Simulation summary

Task: estimate the HSE06 with spin-orbit coupling result for potassium tetrachloroplatinate (space group P4/mmm).
Answer: excess of the least direct gap over the band gap by HSE06 with spin-orbit coupling 0.03 eV and narrowing of HSE06's band gap by spin-orbit coupling 0.19 eV

Task: estimate the HSE06 with spin-orbit coupling result for hexagonal CuNbS$_2$ (space group P-6m2).
Answer: excess of the least direct gap over the band gap by HSE06 with spin-orbit coupling 1.13 eV and narrowing of HSE06's band gap by spin-orbit coupling 0.08 eV